An O atom (of a hydroxyl; neighbours Zn at 2.03 Å (which has 4 O), Zn at 2.09 Å (4 O), In at 2.15 Å (5 O); H at 0.980 Å; 0.98 Å from the defect) at interstitial H (charge +1; as a hydroxyl; nearest metals Zn at 2.4 Å, In at 2.5 Å, Zn at 2.8 Å, Zn at 2.9 Å and Ga at 3.2 Å) in reduced-density amorphous InGaZnO4 (ρ = 4.75 g cm⁻³) was studied in HSE06 on r2SCAN geometries (remark: such values missed their lab check; a learned potential made the glass; includes a lasting rearrangement of the glass), where its ¹⁷O QCC (C_Q) equals -5.21 MHz and its quadrupolar asymmetry parameter ηQ equals 0.82.